Simulation summary

crystal, case, theory, quadrupole coupling constant C_Q(²⁷Al) [MHz], asymmetry of the EFG tensor, spin-up minus spin-down electron count in the atom's Voronoi cell [electrons], atomic s spin population ρ_s (PAW sphere) [electrons], atomic p spin population ρ_p (PAW sphere) [electrons], N_d↑ − N_d↓ in the atom's PAW sphere [electrons]
theta-Al2O3, "N_O-Va_Al, charge +3, spin 1/2, on the Al site with 4 O at a mean 1.77 Å and the O site with 3 Al at a mean 1.83 Å, about Cs symmetry, nucleus: Al with 6 O at 1.82 to 2.17 Å, 3.08 Å from the atom with the most spin", HSE06, 4.65, 0.77, 0.003, 0.001, 0.001, 0.001